3-layer stack of InSe in AbbA CaaC AbbA stacking, bottom-up stacking notation, uppercase anions, clamped-ion calculation with symmetric dual-gate doping and 300 K carriers, vacuum potentials extrapolated to the plane halfway between the outermost atoms and taken as top minus bottom by r2SCAN+rVV10 (remark: this method missed its lab check) => electrostatic potential step with 3×10¹³ electrons per cm² 0.0 mV
a 3-layer stack of MoS2 in AbA BcB CaC stacking, sites lettered from the bottom, anions in capitals, doped by two symmetric gates, carriers at 300 K, atoms held fixed, steps are vacuum above minus below, each extrapolated to the plane midway between the outermost atoms by DFT-LDA (remark: the same calculation in r2SCAN+rVV10 missed its lab check) => electrostatic potential step with 3×10¹³ electrons per cm² -74.3 mV